Computed values

monoclinic zirconium dioxide (P2₁/c), interstitial H atom paired with Zr-site Al (Hᵢ–Al(Zr)), charge -1, spin 1/2, about C1 symmetry, nucleus: Zr with 7 O at 2.08 to 2.25 Å, 3.31 Å from the atom with the most spin by r²SCAN on HSE06 geometries (remark: hardly checked against measurements for such a metal; this charge is never the stable one; the orbital term is left out, and may be large; the isotropic part lacks core polarization; in a test radical the isotropic part was over 25% off the all-electron value) -> ⁹¹Zr dipolar hyperfine term T (A∥ = a_iso + 2T) -4.52 MHz